formula; case; functional; pairing energy (Fermi level at the host's own trapped hole's level, energy cost of separating the pair) [eV]; pairing energy (Fermi energy at mid-gap, energy cost of separating the pair) [eV]; pairing energy (Fermi energy at the conduction band edge, energy cost of separating the pair) [eV]; pairing energy (neutral pair from neutral constituents, energy cost of separating the pair) [eV]
baddeleyite-type HfO2; F_O-Zr_Hf pair; HSE06; 0.02; 0.02; 0.28; 0.35